Crystal	Space group	Method	Computed minimum vertical gap between the valence and conduction bands [eV]
Li₂SnTe₂	P3̄m1, No. 164	HSE	1.15
Be₂AlAsSe₂	Imm2, No. 44	HSE	2.42